Simulation summary

| Formula | System | Method | Remark | E$_{v}$ vs. top-surface vacuum level [eV] | Conduction band edge with respect to the vacuum level above the slab [eV] |
|---|---|---|---|---|---|
| bilayer of PtSSe (S-Pt-Se from the bottom) in AbC AbC stacking | atomic planes listed from the bottom, A/B/C for anions and a/b/c for cations | rev-vdW-DF2 | not checked against measurements | -4.923 | -4.457 |